Calculated properties

formula  space group  case  theory  remark  result
B4 ZnO  -  Cu at the Zn position (Cu_Zn), charge +1, spin 1, about C1 symmetry, nucleus: Zn with 4 O at 1.95 to 2.04 Å, 3.21 Å from the atom with the most spin  r²SCAN on HSE06 geometries  -  ⁶⁷Zn quadrupolar coupling constant C_Q 11.2 MHz; Voronoi spin population of the atom 0.009 electrons
InGaZnO4  #10  native O interstitial complexed with Sn at the Ga position (O_i–Sn_Ga), Ga and Zn ordered in rows, charge 0, spin 1/2, about C1 symmetry, nucleus: Zn with 5 O at 1.94 to 2.14 Å, 2.14 Å from the atom with the most spin, mean of 2 alike  PBEsol on HSE06 geometries  this charge is never the stable one; the sign means little, as η is near 1  ⁶⁷Zn quadrupolar coupling constant C_Q -16.6 MHz